When the recoil ejection of F from the surface of α-cristobalite SiO2(101) surface with 4.9 F atoms per nm² (kick 25° from the outward normal at a random open azimuth to the F atom, which has 1 F-Si bond to the surface and is outermost, 1.63 nm² cell at 0 K, one trajectory after a recoil of 8.116 eV) is calculated with r2SCAN molecular dynamics, the force pulling the F back (at 7.41 fs) is 4.73 eV/Å, the force pulling the F back (at 15.56 fs) is 3.42 eV/Å, the force pulling the F back (at 26.57 fs) is 1.60 eV/Å, the force pulling the F back (at 43.82 fs) is 0.63 eV/Å and the force pulling the F back (at 61.56 fs) is 0.31 eV/Å. We ran r2SCAN molecular dynamics on the recoil ejection of F from the surface of Si(111), with one H on each top Si atom, then modified (H replaced by F: 5.2 per nm²) (kick along the outward normal to the F atom, which has 1 F-Si bond to the surface and is outermost, 1.15 nm² cell at 0 K, one trajectory after a recoil of 6.702 eV) and found that its force pulling the F back (at 6.86 fs) is 4.10 eV/Å, its force pulling the F back (at 15.21 fs) is 3.05 eV/Å, its force pulling the F back (at 24.21 fs) is 2.29 eV/Å, its force pulling the F back (at 37.71 fs) is 1.00 eV/Å, its force pulling the F back (at 54.21 fs) is 0.37 eV/Å and its force pulling the F back (at 72.21 fs) is 0.26 eV/Å.